First-principles data

Calculations on free-standing rs-MgO(100) (bulk space group Fm-3m, thickness of 7 cation layers) (p(3×3), clean surfaces, 1 Be on Mg sites per 79 Å², dopants one cation layer below the surface) with one-shot HSE06 on r2SCAN+rVV10 orbitals and geometries (remark: not checked against measurements) yield a solution energy (taking up wurtzite BeO and giving off rock-salt MgO) of 1.683 eV per Be.